At the r2SCAN level, Ga₂Al₃PSb₄ [C2, monoclinic] shows a conduction-band effective mass of 0.18 m_0.

According to rVV10, a sheet of NiCO5 [P1] (1 layer) (remark: doubtful: the run may have ended in a false, metastable or unconverged electronic or spin state) has a conduction-band effective mass of 1.69 m_0.